Calculations on Os6GaB3 [P63/mmc, No. 194] with r2SCAN yield a D_calc of 17.43 g/cm³, a formation energy ΔE_cp relative to the most competing phases of 63 meV atom⁻¹, an atomisation energy per atom of 7.15 eV/atom and a density of states at the Fermi level of 0.30 per eV per atom.
With r2SCAN+U+rVV10, we obtain for CrVI2Cl2 [C2/c, No. 15] a D_calc of 4.34 g/cm³ and a formation energy ΔE_cp relative to the most competing phases of 41 meV atom⁻¹.
Calculations on NaSiB3 [R-3m, No. 166] with PBE yield a D_calc of 2.32 g/cm³ and an atomisation energy per atom of 4.97 eV/atom.
With r2SCAN+rVV10, we obtain for KCrCl3 [P21/c, No. 14] a D_calc of 2.75 g/cm³, a formation energy ΔE_cp relative to the most competing phases of -16 meV atom⁻¹ and an atomisation energy per atom of 3.55 eV/atom.
Calculations on MgTiN2 [R-3m, No. 166] with r2SCAN yield a D_calc of 4.27 g/cm³.
Calculations on delafossite cuprous chromite with r2SCAN yield a D_calc of 5.66 g/cm³, a formation energy ΔE_cp relative to the most competing phases of -50 meV atom⁻¹ and an atomisation energy per atom of 5.03 eV/atom.
With r2SCAN+rVV10, we obtain for KNiP [P4/nmm, No. 129] a D_calc of 2.82 g/cm³, an atomisation energy per atom of 3.62 eV/atom and a density of states at the Fermi level of 0.71 per eV per atom.
With PBE, we obtain for lutetium oxychloride [P4/nmm, No. 129] a D_calc of 6.37 g/cm³, a formation energy ΔE_cp relative to the most competing phases of 82 meV atom⁻¹ and an atomisation energy per atom of 5.88 eV/atom.
Experiment gives FeSi2 (P4/mmm) a density of 4.75 g/cm³ (tetragonal). Calculations on linzhiite (iron disilicide) with r2SCAN+rVV10 yield a D_calc of 5.09 g/cm³, an atomisation energy per atom of 5.09 eV/atom and a density of states at the Fermi level of 0.299 per eV per atom.
With PBE, we obtain for thortveitite-type In2Ge2O7 [C2/m] a D_calc of 5.45 g/cm³, a formation energy ΔE_cp relative to the most competing phases of -15 meV atom⁻¹ and an atomisation energy per atom of 4.68 eV/atom.
With r2SCAN, we obtain for Pt9Cu3B5 [P-62m, No. 189] a D_calc of 15.89 g/cm³, an atomisation energy per atom of 5.76 eV/atom and a density of states at the Fermi level of 0.21 per eV per atom.
Calculations on MnFe2Se4 [I-42m, No. 121] with r2SCAN+rVV10 yield a D_calc of 4.87 g/cm³ and an atomisation energy per atom of 3.91 eV/atom.
Calculations on Ga2Hf5O13 [Cm, No. 8] (no spin) with PBE yield a D_calc of 7.48 g/cm³ and an atomisation energy per atom of 6.88 eV/atom.
Calculations on Gd2Bi [P4/nmm, No. 129] with r2SCAN yield a D_calc of 9.47 g/cm³, a formation energy ΔE_cp relative to the most competing phases of 43 meV atom⁻¹, an atomisation energy per atom of 4.21 eV/atom and a density of states at the Fermi level of 0.48 per eV per atom.
Calculations on CsLiZnSe2 [I-4m2, No. 119] with r2SCAN yield a D_calc of 4.64 g/cm³, a formation energy ΔE_cp relative to the most competing phases of -40 meV atom⁻¹ and an atomisation energy per atom of 3.04 eV/atom.
With r2SCAN, we obtain for V3Os5Si [P-31m] a D_calc of 15.57 g/cm³, a formation energy ΔE_cp relative to the most competing phases of 71 meV atom⁻¹, an atomisation energy per atom of 6.86 eV/atom and a density of states at the Fermi level of 0.67 per eV per atom.
Calculations on NbVF8 [Cmmm, No. 65] with r2SCAN+U yield a D_calc of 3.92 g/cm³ and a formation energy ΔE_cp relative to the most competing phases of 100 meV atom⁻¹.
Calculations on NdMg2Cd [Fm-3m] with r2SCAN yield a D_calc of 5.30 g/cm³, a formation energy ΔE_cp relative to the most competing phases of 69 meV atom⁻¹ and a density of states at the Fermi level of 0.39 per eV per atom.
With r2SCAN+rVV10, we obtain for NiPtCl6 [R-3, No. 148] a D_calc of 4.83 g/cm³, a formation energy ΔE_cp relative to the most competing phases of 50 meV atom⁻¹ and an atomisation energy per atom of 3.14 eV/atom.
Calculations on Mg(OH)Cl [R3m] with rev-vdW-DF2 yield a D_calc of 2.48 g/cm³ and a formation energy ΔE_cp relative to the most competing phases of 20 meV atom⁻¹.
Experiment gives PbSO4 (Pnma) a cohesive energy of 2390.4 kJ/mol (298.15 K, atomisation enthalpy at 298 K). Experiment gives PbSO4 (anglesite, Pnma) a density of 6.4 g/cm³ (from specific gravity). Calculations on lead sulfate [I41/a, No. 88] with r2SCAN+rVV10 yield a D_calc of 6.45 g/cm³, a formation energy ΔE_cp relative to the most competing phases of 32 meV atom⁻¹ and an atomisation energy per atom of 4.54 eV/atom.
Calculations on Ce2Au2ZnGe [Pmc21, No. 26] with r2SCAN yield a D_calc of 9.99 g/cm³, a formation energy ΔE_cp relative to the most competing phases of 6 meV atom⁻¹, an atomisation energy per atom of 4.14 eV/atom and a density of states at the Fermi level of 0.51 per eV per atom.
Calculations on CeReFeB6 [Pmmm, No. 47] with r2SCAN yield a D_calc of 8.66 g/cm³, a formation energy ΔE_cp relative to the most competing phases of 53 meV atom⁻¹, an atomisation energy per atom of 6.41 eV/atom and a density of states at the Fermi level of 0.31 per eV per atom.
Calculations on NaBaBi [P-62m, No. 189] with r2SCAN yield a D_calc of 5.49 g/cm³, a formation energy ΔE_cp relative to the most competing phases of -77 meV atom⁻¹ and an atomisation energy per atom of 2.77 eV/atom.
With PBE, we obtain for Pb2SnF6 [Imm2, No. 44] a D_calc of 6.62 g/cm³, a formation energy ΔE_cp relative to the most competing phases of 21 meV atom⁻¹ and an atomisation energy per atom of 4.09 eV/atom.
With r2SCAN+U, we obtain for Ac2CrMoO6 [P21/m, No. 11] a D_calc of 8.78 g/cm³ and a formation energy ΔE_cp relative to the most competing phases of 18 meV atom⁻¹.
Calculations on RbAl2F7 [P4/mmm, No. 123] with r2SCAN yield a D_calc of 3.48 g/cm³, a formation energy ΔE_cp relative to the most competing phases of 7 meV atom⁻¹ and an atomisation energy per atom of 5.14 eV/atom.
Calculations on BaSrOTe [P4/nmm, No. 129] with r2SCAN+rVV10 yield a D_calc of 5.24 g/cm³, a formation energy ΔE_cp relative to the most competing phases of 46 meV atom⁻¹ and an atomisation energy per atom of 4.91 eV/atom.
Calculations on TlFeO2 [I-42d, No. 122] with r2SCAN yield a D_calc of 7.40 g/cm³ and an atomisation energy per atom of 4.43 eV/atom.
Calculations on Fe4O5 [Cmcm] with PBE+U yield a D_calc of 5.37 g/cm³.
Calculations on SmLuO3 [Cmcm, No. 63] with PBE yield a D_calc of 9.01 g/cm³ and a formation energy ΔE_cp relative to the most competing phases of 83 meV atom⁻¹.
With r2SCAN, we obtain for MnTi3N4 [R-3m, No. 166] a D_calc of 5.44 g/cm³, an atomisation energy per atom of 6.13 eV/atom and a density of states at the Fermi level of 0.32 per eV per atom.